Relaxed structures from a DFT study of O on As's site at the Ga core of the perfect 60° dislocation in GaAs (F-43m)

They can include metastable forms and reference structures, such as a clean host or a free molecule. Learned potentials proposed many of the starting structures, and made any amorphous part.

The defect in the perfect supercell (As287Ga288O, net moment 1 μB), relaxed in r2SCAN:
576
Lattice="20.8284 -19.6372 0 20.8284 19.6372 0 0 0 16.0337" pbc="T T T"
As 20.821 -17.188 0
Ga 23.137 -16.365 -0.001
As 23.143 -13.91 -0.001
Ga 18.512 -13.098 -0.001
As 11.572 -10.641 -0.001
As 18.515 -10.641 -0.002
Ga 13.886 -9.821 -0.001
As 13.886 -7.365 0
Ga 9.257 -6.546 0
Ga 16.2 -6.546 -0.001
As 9.255 -4.09 0.001
As 16.2 -4.09 -0.001
As 37.009 -4.113 0.029
Ga 4.622 -3.272 0.001
Ga 11.569 -3.271 -0.001
As 4.625 -0.817 0.001
As 11.569 -0.815 0
As 39.326 -0.828 0.002
Ga 6.94 0.004 0
Ga 13.883 0.004 -0.001
Ga 41.644 -0.004 -0.001
As 6.942 2.46 0
As 13.883 2.46 0
Ga 9.256 3.281 -0.001
Ga 16.197 3.281 -0.001
As 9.259 5.739 0
As 16.197 5.738 0.001
As 23.143 5.727 0
Ga 18.514 6.548 0.002
As 11.575 9.021 0.002
As 18.515 9.002 0.007
As 25.458 8.999 0.001
Ga 13.883 9.839 0
Ga 20.829 9.818 0.005
Ga 27.772 9.816 -0.001
As 13.9 12.3 0.028
As 20.829 12.273 0.008
As 27.771 12.272 0.002
Ga 16.218 13.079 0.04
Ga 23.142 13.091 0.004
As 23.134 15.546 0.003
Ga 18.496 16.36 0.001
Ga 29.009 -3.279 1.941
Ga 31.275 -0.074 1.941
Ga 19.669 -16.367 2.005
As 19.672 -13.912 2.003
As 26.614 -13.907 2.003
Ga 15.042 -13.099 2.002
Ga 21.986 -13.091 2.003
As 15.043 -10.643 2.002
As 21.99 -10.635 2.002
As 28.932 -10.632 2.004
Ga 10.415 -9.821 2.003
Ga 17.358 -9.821 2.002
Ga 24.306 -9.815 2.001
Ga 31.245 -9.81 2.01
As 10.414 -7.365 2.005
As 17.358 -7.365 2.002
As 24.309 -7.36 1.999
As 31.253 -7.358 2.001
Ga 33.577 -6.558 2.041
Ga 12.728 -6.546 2.004
Ga 19.673 -6.545 2.001
Ga 26.626 -6.541 1.997
As 5.781 -4.09 2.006
As 12.726 -4.09 2.004
As 19.674 -4.089 2.001
As 26.669 -4.089 1.969
As 33.588 -4.113 1.99
Ga 8.096 -3.271 2.005
Ga 15.041 -3.271 2.003
Ga 21.991 -3.273 1.996
Ga 35.89 -3.288 2.041
As 1.148 -0.82 2.004
As 8.097 -0.816 2.004
As 15.04 -0.815 2.003
As 21.987 -0.818 1.998
As 28.944 -0.83 1.975
As 35.87 -0.83 2.002
Ga 3.464 0 2.004
Ga 10.411 0.004 2.003
Ga 17.355 0.004 2.002
Ga 24.302 -0.001 1.992
Ga 38.179 -0.006 2.01
As 31.259 2.402 1.97
As 38.184 2.449 2.005
As 3.467 2.454 2.004
As 10.412 2.46 2.003
As 17.354 2.46 2.004
As 24.3 2.454 1.998
Ga 5.782 3.275 2.004
Ga 12.726 3.281 2.003
Ga 19.67 3.274 2.002
Ga 26.615 3.27 1.993
Ga 33.557 3.26 1.997
As 12.726 5.738 2.003
As 19.67 5.729 2.007
As 26.615 5.725 2
As 33.557 5.717 2
Ga 21.985 6.546 2.004
Ga 28.931 6.54 1.998
Ga 8.1 6.551 2.005
Ga 15.04 6.557 2.006
As 15.041 9.015 2.009
As 21.986 9 2.009
As 28.929 8.996 2.003
Ga 17.361 9.812 2.017
Ga 24.3 9.819 2.006
As 17.373 12.262 2.033
As 24.299 12.274 2.008
Ga 19.68 13.09 2.018
Ga 26.613 13.092 2.006
As 19.658 15.543 2.01
Ga 21.975 16.363 2.007
As 20.827 -17.183 4.01
Ga 23.141 -16.364 4.009
As 16.201 -13.912 4.007
As 23.143 -13.909 4.008
Ga 18.515 -13.092 4.007
Ga 25.457 -13.09 4.008
As 11.572 -10.642 4.006
As 18.517 -10.637 4.007
As 25.459 -10.635 4.007
Ga 13.887 -9.822 4.007
Ga 20.832 -9.817 4.006
Ga 27.773 -9.816 4.008
As 13.886 -7.365 4.008
As 20.833 -7.362 4.005
As 27.777 -7.362 4.004
Ga 9.256 -6.546 4.009
Ga 16.201 -6.545 4.007
Ga 23.149 -6.544 4.002
Ga 30.093 -6.549 4.003
As 9.252 -4.09 4.011
As 16.199 -4.09 4.006
As 23.163 -4.089 3.992
As 30.096 -4.095 3.983
As 37.041 -4.097 4.041
Ga 4.622 -3.273 4.011
Ga 11.568 -3.271 4.009
Ga 18.514 -3.27 4.004
Ga 25.487 -3.275 3.977
Ga 32.405 -3.276 3.978
As 4.622 -0.818 4.01
As 11.568 -0.815 4.008
As 18.512 -0.813 4.006
As 25.466 -0.821 3.991
As 32.407 -0.827 3.984
As 39.341 -0.82 4.013
Ga -0.003 0 4.012
Ga 6.938 0.001 4.009
Ga 13.882 0.004 4.008
Ga 20.828 0.001 4.002
Ga 27.783 -0.008 3.985
Ga 34.72 -0.006 4.003
As 27.777 2.446 3.992
As 34.715 2.449 4.005
As 6.939 2.456 4.008
As 13.882 2.46 4.008
As 20.827 2.456 4.006
Ga 30.098 3.244 3.977
Ga 9.254 3.275 4.009
Ga 16.196 3.28 4.009
Ga 23.142 3.273 4.003
Ga 37.028 3.27 4.008
As 9.255 5.73 4.009
As 16.196 5.735 4.012
As 23.142 5.728 4.008
As 30.092 5.707 3.993
Ga 11.57 6.549 4.011
Ga 18.514 6.544 4.014
Ga 25.457 6.545 4.004
Ga 32.401 6.539 4.003
As 11.572 9.003 4.013
As 18.516 8.997 4.021
As 25.456 9 4.01
Ga 13.888 9.814 4.023
Ga 20.829 9.818 4.015
Ga 27.771 9.818 4.007
As 13.895 12.264 4.041
As 20.832 12.272 4.022
As 27.77 12.273 4.01
Ga 16.207 13.086 4.03
Ga 23.145 13.091 4.015
As 23.135 15.546 4.013
Ga 18.52 16.363 4.024
Ga 19.669 -16.365 6.013
As 19.671 -13.91 6.013
As 26.613 -13.909 6.013
Ga 15.044 -13.093 6.011
Ga 21.985 -13.091 6.012
As 15.045 -10.638 6.011
As 21.987 -10.636 6.011
As 28.929 -10.635 6.013
Ga 10.416 -9.822 6.011
Ga 17.359 -9.819 6.011
Ga 24.301 -9.818 6.011
As 10.415 -7.366 6.013
As 17.36 -7.363 6.011
As 24.303 -7.363 6.008
As 31.244 -7.362 6.013
Ga 12.729 -6.546 6.012
Ga 19.675 -6.544 6.009
Ga 26.618 -6.545 6.007
Ga 33.557 -6.544 6.032
As 5.775 -4.091 6.019
As 12.727 -4.09 6.012
As 19.677 -4.089 6.004
As 26.617 -4.091 5.996
As 33.558 -4.092 5.988
Ga 8.092 -3.272 6.016
Ga 15.042 -3.27 6.011
Ga 21.995 -3.273 5.997
Ga 28.929 -3.273 5.985
Ga 35.87 -3.274 6.032
As 1.153 -0.819 6.017
As 8.094 -0.817 6.014
As 15.04 -0.814 6.012
As 21.988 -0.818 6.003
As 28.93 -0.819 5.994
As 35.87 -0.821 6.014
Ga 3.467 0 6.015
Ga 10.41 0.002 6.013
Ga 17.354 0.008 6.012
Ga 24.304 -0.002 5.997
Ga 31.243 -0.001 5.985
Ga 38.184 -0.002 6.016
As 3.469 2.455 6.014
As 10.411 2.457 6.014
As 17.352 2.465 6.017
As 24.303 2.452 6.003
As 31.244 2.452 5.997
As 38.184 2.453 6.013
Ga 5.783 3.274 6.013
Ga 12.725 3.277 6.014
Ga 19.67 3.274 6.013
Ga 26.618 3.269 5.998
Ga 33.559 3.269 6.007
As 12.726 5.732 6.016
As 19.669 5.728 6.019
As 26.616 5.724 6.005
As 33.559 5.724 6.009
Ga 8.098 6.548 6.013
Ga 15.041 6.549 6.022
Ga 21.985 6.546 6.015
Ga 28.933 6.536 5.998
As 15.043 9.001 6.03
As 21.984 9.001 6.021
As 28.931 8.994 6.007
Ga 10.415 9.821 6.016
Ga 17.358 9.817 6.025
Ga 24.299 9.818 6.016
As 17.36 12.271 6.033
As 24.299 12.274 6.02
Ga 19.673 13.091 6.026
Ga 26.613 13.091 6.016
As 19.671 15.545 6.03
Ga 21.983 16.363 6.023
As 20.825 -17.184 8.018
Ga 23.139 -16.365 8.018
As 16.2 -13.912 8.016
As 23.142 -13.91 8.017
Ga 18.514 -13.092 8.017
Ga 25.456 -13.09 8.017
As 11.574 -10.64 8.016
As 18.516 -10.637 8.017
As 25.458 -10.636 8.016
Ga 13.888 -9.82 8.016
Ga 20.83 -9.818 8.016
Ga 27.771 -9.816 8.016
As 13.887 -7.364 8.016
As 20.831 -7.364 8.015
As 27.773 -7.362 8.014
Ga 9.258 -6.546 8.017
Ga 16.202 -6.545 8.015
Ga 23.147 -6.546 8.014
Ga 30.086 -6.542 8.015
As 9.254 -4.091 8.018
As 16.203 -4.089 8.014
As 23.141 -4.092 8.006
As 30.081 -4.088 7.991
As 37.02 -4.091 8.041
Ga 4.614 -3.274 8.027
Ga 11.569 -3.271 8.017
Ga 18.519 -3.271 8.011
Ga 25.453 -3.273 7.999
Ga 32.389 -3.266 7.985
As 4.621 -0.819 8.021
As 11.569 -0.815 8.018
As 18.515 -0.815 8.014
As 25.456 -0.819 8.003
As 32.396 -0.815 7.992
As 39.337 -0.82 8.022
Ga 6.937 0.001 8.019
Ga 13.883 0.006 8.017
Ga 20.831 -0.001 8.011
Ga 27.768 0.002 7.997
Ga 34.711 -0.002 8.015
Ga 41.65 -0.001 8.021
As 6.939 2.456 8.018
As 13.883 2.462 8.02
As 20.83 2.454 8.014
As 27.771 2.456 8.004
As 34.713 2.452 8.014
Ga 9.254 3.276 8.018
Ga 16.195 3.287 8.024
Ga 23.146 3.27 8.01
Ga 30.085 3.276 8
Ga 37.027 3.271 8.017
As 9.255 5.731 8.018
As 16.192 5.746 8.035
As 23.145 5.725 8.015
As 30.087 5.729 8.008
Ga 18.512 6.549 8.024
Ga 25.46 6.543 8.012
Ga 32.403 6.542 8.014
Ga 11.569 6.553 8.02
As 11.57 9.007 8.021
As 18.511 9.003 8.031
As 25.459 8.998 8.017
Ga 13.883 9.829 8.031
Ga 20.826 9.82 8.027
Ga 27.774 9.813 8.014
As 13.883 12.28 8.041
As 20.825 12.275 8.032
As 27.772 12.27 8.018
Ga 16.197 13.093 8.033
Ga 23.139 13.092 8.025
As 23.123 15.547 8.036
Ga 18.504 16.362 8.032
Ga 19.666 -16.368 10.022
As 19.67 -13.913 10.022
As 26.613 -13.907 10.022
Ga 15.043 -13.096 10.022
Ga 21.985 -13.092 10.022
As 15.044 -10.64 10.021
As 21.988 -10.637 10.021
As 28.929 -10.631 10.021
Ga 10.416 -9.821 10.02
Ga 17.358 -9.82 10.021
Ga 24.303 -9.817 10.021
Ga 31.241 -9.803 10.022
As 10.415 -7.365 10.021
As 17.359 -7.365 10.02
As 24.305 -7.363 10.02
As 31.244 -7.352 10.023
Ga 12.73 -6.546 10.021
Ga 19.673 -6.546 10.019
Ga 26.62 -6.543 10.019
Ga 33.553 -6.518 10.038
As 5.782 -4.092 10.025
As 12.729 -4.09 10.02
As 19.674 -4.09 10.018
As 26.607 -4.09 10.004
As 33.533 -4.075 9.997
Ga 8.097 -3.271 10.023
Ga 15.044 -3.271 10.019
Ga 21.99 -3.273 10.015
Ga 28.919 -3.265 9.988
Ga 35.843 -3.279 10.038
As 1.143 -0.821 10.028
As 8.097 -0.815 10.023
As 15.042 -0.815 10.02
As 21.987 -0.819 10.016
As 28.921 -0.814 10
As 35.86 -0.824 10.023
Ga 3.461 -0.002 10.025
Ga 10.412 0.006 10.022
Ga 17.357 0.003 10.019
Ga 24.302 -0.002 10.012
Ga 31.232 0.005 9.989
Ga 38.171 -0.005 10.022
As 3.466 2.453 10.024
As 10.413 2.462 10.023
As 17.356 2.459 10.022
As 24.302 2.453 10.015
As 31.239 2.459 10.005
As 38.181 2.45 10.022
Ga 5.781 3.275 10.023
Ga 12.727 3.284 10.024
Ga 19.672 3.274 10.02
Ga 26.616 3.271 10.012
Ga 33.556 3.264 10.02
As 12.726 5.742 10.027
As 19.672 5.728 10.025
As 26.616 5.725 10.017
As 33.558 5.721 10.02
Ga 21.987 6.545 10.021
Ga 28.931 6.541 10.017
Ga 8.099 6.552 10.021
Ga 15.033 6.581 10.041
As 21.987 8.999 10.026
As 28.931 8.997 10.02
Ga 17.351 9.825 10.035
Ga 24.302 9.817 10.023
As 17.352 12.277 10.038
As 24.299 12.272 10.027
Ga 19.663 13.095 10.036
Ga 26.614 13.089 10.023
Ga 21.95 16.362 10.042
As 15.024 9.048 10.06
As 19.62 15.547 10.061
As 20.818 -17.191 12.028
Ga 23.135 -16.367 12.028
As 16.198 -13.92 12.026
As 23.141 -13.912 12.026
Ga 18.511 -13.098 12.026
Ga 25.457 -13.088 12.027
As 11.573 -10.64 12.025
As 18.515 -10.641 12.025
As 25.463 -10.633 12.026
Ga 13.887 -9.821 12.025
Ga 20.829 -9.821 12.025
Ga 27.778 -9.808 12.027
As 13.887 -7.365 12.025
As 20.831 -7.365 12.024
As 27.785 -7.356 12.025
Ga 9.258 -6.546 12.026
Ga 16.201 -6.546 12.024
Ga 23.145 -6.546 12.023
Ga 30.096 -6.518 12.026
As 9.256 -4.09 12.026
As 16.201 -4.09 12.024
As 23.149 -4.091 12.021
As 30.081 -4.075 11.988
Ga 4.622 -3.272 12.028
Ga 11.57 -3.271 12.025
Ga 18.516 -3.272 12.023
Ga 25.465 -3.274 12.017
Ga 32.41 -3.282 12.038
As 4.625 -0.817 12.027
As 11.57 -0.815 12.025
As 18.514 -0.816 12.023
As 25.459 -0.819 12.016
As 32.383 -0.822 11.989
As 39.317 -0.83 12.031
Ga 6.94 0.004 12.027
Ga 13.884 0.004 12.024
Ga 20.829 0 12.021
Ga 27.774 -0.003 12.013
Ga 34.692 -0.021 12.027
Ga 41.639 -0.008 12.033
As 34.711 2.437 12.026
As 6.943 2.461 12.026
As 13.884 2.461 12.026
As 20.829 2.455 12.023
As 27.773 2.452 12.017
Ga 9.257 3.284 12.027
Ga 16.198 3.281 12.026
Ga 23.144 3.272 12.021
Ga 30.089 3.264 12.018
Ga 37.021 3.26 12.028
As 9.26 5.742 12.027
As 16.198 5.738 12.03
As 23.144 5.727 12.025
As 30.088 5.72 12.022
Ga 18.515 6.55 12.029
Ga 25.459 6.544 12.022
Ga 32.401 6.541 12.023
Ga 11.573 6.567 12.031
As 11.573 9.03 12.03
As 18.514 9.004 12.034
As 25.459 8.999 12.026
Ga 20.829 9.819 12.03
Ga 27.773 9.816 12.025
As 20.826 12.273 12.035
As 27.772 12.271 12.027
Ga 16.191 13.098 12.035
Ga 23.14 13.09 12.031
As 23.134 15.545 12.032
As 36.902 -4.098 12.104
Ga 13.862 9.903 12.073
As 13.85 12.395 12.103
Ga 18.427 16.358 12.074
Ga 19.645 -16.394 14.03
As 19.66 -13.931 14.029
As 26.628 -13.891 14.029
Ga 15.042 -13.097 14.029
Ga 21.976 -13.102 14.029
As 15.043 -10.641 14.029
As 21.984 -10.644 14.029
As 28.967 -10.588 14.029
Ga 10.415 -9.821 14.029
Ga 17.357 -9.821 14.029
Ga 24.3 -9.821 14.028
Ga 31.291 -9.733 14.032
As 10.415 -7.365 14.03
As 17.358 -7.365 14.028
As 24.304 -7.365 14.026
As 31.325 -7.242 14.034
Ga 12.729 -6.546 14.029
Ga 19.673 -6.546 14.028
Ga 26.619 -6.544 14.025
As 5.781 -4.091 14.031
As 12.728 -4.09 14.029
As 19.674 -4.09 14.027
As 26.63 -4.091 14.021
Ga 8.097 -3.271 14.03
Ga 15.042 -3.271 14.028
Ga 21.99 -3.273 14.024
Ga 28.951 -3.28 14.004
As 35.785 -0.937 14.034
As 1.151 -0.818 14.032
As 8.098 -0.816 14.03
As 15.041 -0.815 14.028
As 21.987 -0.818 14.025
As 28.935 -0.825 14.014
Ga 38.122 -0.075 14.033
Ga 3.468 0.004 14.031
Ga 10.412 0.004 14.029
Ga 17.356 0.004 14.027
Ga 24.301 -0.001 14.021
Ga 31.256 -0.021 14.004
As 31.247 2.437 14.022
As 38.153 2.401 14.03
As 3.473 2.46 14.03
As 10.413 2.461 14.03
As 17.355 2.46 14.029
As 24.301 2.453 14.024
Ga 5.79 3.287 14.03
Ga 12.727 3.281 14.03
Ga 19.671 3.274 14.028
Ga 26.616 3.271 14.022
Ga 33.556 3.264 14.026
As 12.728 5.738 14.031
As 19.672 5.728 14.032
As 26.615 5.725 14.026
As 33.557 5.72 14.027
Ga 21.986 6.546 14.03
Ga 28.931 6.54 14.026
Ga 8.117 6.582 14.03
Ga 15.039 6.561 14.031
As 15.042 9.021 14.037
As 21.986 9 14.034
As 28.93 8.996 14.029
Ga 17.36 9.827 14.039
Ga 24.301 9.818 14.031
As 17.351 12.278 14.044
As 24.3 12.273 14.034
Ga 19.666 13.087 14.04
Ga 26.614 13.091 14.031
As 19.654 15.542 14.038
Ga 21.973 16.364 14.032
Ga 33.627 -6.244 14.151
Ga 35.611 -3.439 14.152
O 33.85 -4.297 14.527
Ga 32.635 -3.439 15.859
As 16.199 -13.92 16.031
Ga 25.458 -13.087 16.032
As 25.464 -10.633 16.031
Ga 20.829 -9.82 16.032
Ga 27.78 -9.811 16.031
As 20.831 -7.364 16.031
As 27.782 -7.359 16.028
Ga 23.147 -6.545 16.03
Ga 30.093 -6.538 16.024
As 23.152 -4.091 16.027
As 30.213 -4.097 15.953
Ga 18.515 -3.271 16.031
Ga 25.469 -3.275 16.021
As 32.448 -0.937 15.953
As 18.513 -0.816 16.031
As 25.461 -0.82 16.023
Ga 20.829 0.001 16.029
Ga 27.777 -0.005 16.013
Ga 34.709 -0.011 16.025
As 34.713 2.442 16.029
As 20.828 2.455 16.032
As 27.774 2.45 16.023
Ga 23.143 3.273 16.029
Ga 30.091 3.26 16.022
Ga 37.025 3.26 16.031
As 30.088 5.717 16.029
Ga 25.458 6.544 16.031
Ga 32.401 6.54 16.031
Ga 11.571 6.561 16.032
